Calculated properties

compound; symmetry; system; functional; remark; result; measured
MgS (magnesium sulfide); R3m, No. 160; n-type carriers; HSE06 + SOC; -; "peak thermoelectric power factor per relaxation time at 300 K 2.6 ×10¹⁰ W/(m K² s); peak thermoelectric power factor per relaxation time at 600 K 11 ×10¹⁰ W/(m K² s); peak thermoelectric power factor per relaxation time at 900 K 22 ×10¹⁰ W/(m K² s)"; -
VMnRuPt intermetallic; Pmmm, No. 47; -; r2SCAN meta-GGA; -; "Vzz(Pt) 12.1 ×10²¹ V/m²; EFG asymmetry parameter η at the Pt site 0.61"; -
SrAu₄Zn₂ intermetallic; I4/mmm, No. 139; -; r2SCAN meta-GGA; -; "Vzz(Au) 14.9 ×10²¹ V/m²; EFG asymmetry parameter η at the Au site 0.14"; -
lutetium titanium oxide Lu₂TiO₅; Pnma, No. 62; neutral Ti vacancy defect (Vac_Ti), Ti-rich limit; r2SCAN meta-GGA; -; defect formation energy 13.61 eV; -
cubic boron arsenide; -; B self-interstitial (Bᵢ); r2SCAN with HSE06 band edges; further charges may be stable; "transition level ε(1+/0) measured from the VBM 1.04 eV; transition level ε(1+/0) measured down from the CBM 0.79 eV; transition level ε(0/1-) measured from the VBM 1.23 eV; transition level ε(0/1-) measured down from the CBM 0.60 eV"; -
VCrMn₂ intermetallic; P4/mmm, No. 123; -; r2SCAN + SOC; -; "magnetic anisotropy energy density 0.020 MJ/m³; magnetocrystalline energy 0.0017 meV per magnetic atom"; -
BiMnO₃ (bismuth manganite); C2/c, No. 15; -; HSE06 hybrid DFT; -; heat of formation -1.47 eV per atom; -
lithium tantalum niobium oxide Li₄TaNb₃O₁₂; R3, No. 146; Ti atom occupying a Ta lattice site (Ti_Ta); r2SCAN with HSE06 band edges; -; number of unpaired spins in charge state +1 0.00; -
8H-silicon carbide; P6₃mc, No. 186; Al atom occupying a C lattice site (Al_C), on the 2b lattice site, (x, y, z) = (1/3, 2/3, 0.22); r2SCAN with HSE06 band edges; further charges may be stable; "transition level ε(3+/1+) measured from the VBM 0.88 eV; transition level ε(3+/1+) measured down from the CBM 1.78 eV; transition level ε(1+/0) measured from the VBM 1.44 eV; transition level ε(1+/0) measured down from the CBM 1.22 eV"; -
iron silicide Fe₄Si; I4/m, No. 87; -; r2SCAN + SOC; -; "iron orbital moment m_orb for S ∥ c 0.056 Bohr magnetons; silicon orbital moment m_orb for S ∥ c -0.003 Bohr magnetons; m_orb(Fe) for M ∥ a 0.061 Bohr magnetons; m_orb(Si) for M ∥ a -0.003 Bohr magnetons"; -
CuAu₄Al₃ intermetallic; I4/mmm, No. 139; -; r2SCAN meta-GGA; -; "Au NQCC (absolute value) 77.5 MHz; highest NQR transition frequency for Au 43.5 MHz"; -
LaHBr₂; P6₃/mmc, No. 194; -; GW (G0W0@r2SCAN); -; "calculated lowest direct bandgap 5.74 eV; calculated energy gap including spin-orbit interaction 5.72 eV; calculated minimum vertical band gap in the presence of SOC 5.72 eV"; -
lanthanum silver carbide La₄Ag₂C; C2/m, No. 12; -; r2SCAN meta-GGA; -; net spin moment 0.00 Bohr magnetons per atom; -
gallium aluminum telluride GaAlTe₃; Cc, No. 9; -; r2SCAN+rVV10 and r2SCAN; -; polaronic hole mass 0.49 m_0; -
AgZnAsS₃; Cc, No. 9; -; r2SCAN meta-GGA; -; "Ag RMS displacement per axis at 0 K 0.055 Å; Zn RMS displacement per axis at 0 K 0.050 Å; As RMS displacement per axis at 0 K 0.044 Å; S RMS displacement per axis at 0 K 0.054 Å"; -
chalcopyrite silver gallium sulfide; -; based on the r2SCAN crystal structure; G0W0@PBE; -; calculated bandgap energy 2.32 eV; band gap 2.73 eV
CsTeF₆; R3̄m, No. 166; -; r2SCAN meta-GGA; -; "n-type DOS effective mass 5.6 m_0; conduction band effective density of states Nc at 300 K 3.3e+20 cm⁻³; gap to the next-higher conduction band in the same spin channel 4.42 eV; effective mass of a hole (m*h) 11 m_0; hole density-of-states effective mass 15 m_0; effective density of states in the valence band at 300 K 1.5e+21 cm⁻³"; -
cadmium zinc selenide CdZnSe₂; P4̄m2, No. 115; Cd self-interstitial (Cdᵢ), at the defect's most favorable μ limit; r2SCAN+rVV10 with HSE06 band edges; further charges may be stable; "defect formation energy of the +2 charge state for EF at the valence band edge -0.86 eV; defect formation energy of the 0 charge state for EF at the valence band edge 2.60 eV"; -
La4FeAg; C2/c; -; r2SCAN meta-GGA; -; "Curie temperature 538 K; mean-field transition temperature TMF 772 K; paramagnetic Curie temperature θp 772 K; energy span of the magnon dispersion 279 meV"; -
ScHf2Pt3; Pmmn; -; r2SCAN meta-GGA; -; "Hf NQCC (absolute value) 248 MHz; highest NQR transition frequency for Hf 52.3 MHz"; -
MgMnP₂O₇; C2, No. 5; -; r2SCAN+U; -; "P rms displacement from equilibrium along a, ⟨u_a²⟩^(1/2), at 298 K 0.063 Å; √⟨u_b²⟩ of P at 298 K 0.068 Å; P c-axis RMS displacement at 298 K 0.062 Å; O rms displacement from equilibrium along a, ⟨u_a²⟩^(1/2), at 298 K 0.093 Å; √⟨u_b²⟩ of O at 298 K 0.092 Å; O c-axis RMS displacement at 298 K 0.092 Å"; -
R-niobium pentoxide; -; N atom occupying an O lattice site (N_O), 4i site at (0.15, 0, 0.51), under the growth conditions most favorable for the defect; r2SCAN with HSE06 band edges; -; "defect formation energy of the +3 charge state for EF at the valence band edge -3.56 eV; defect formation energy of the +2 charge state for EF at the valence band edge -1.51 eV"; -
(O₂)FeF₆; P1̄, No. 2; -; r2SCAN+rVV10 shifted to the HSE06 gap; -; "RI (long-wavelength limit) 1.97; optical dielectric constant 3.92; index of refraction at 589 nm 2.13; static electronic birefringence 0.422; birefringence at 589 nm 0.619; E_onset (direct absorption, α = 1/μm) 2.75 eV"; -
MgZr₂Co₃ intermetallic; P4/mmm, No. 123; -; r2SCAN + SOC; -; zirconium orbital moment m_orb for S ∥ c -0.005 Bohr magnetons; -